r2SCAN predicts that iridium on the copper sublattice at the γ_us configuration for (110) slip by 1/2[1-10] in Cu (space group Fm-3m, cubic) has a Bader charge of Ir at the site nearest the fault plane of -0.63 e, a nearest-neighbour distance of Ir at the site closest to the fault plane of 2.407 angstrom, a Q_Bader(Ir), far from the fault of -0.68 e, a shortest bond length of Ir in the bulk-like region away from the fault of 2.56 angstrom and a relaxation volume at a bulk-like site far from the fault plane of 3.7 Å³.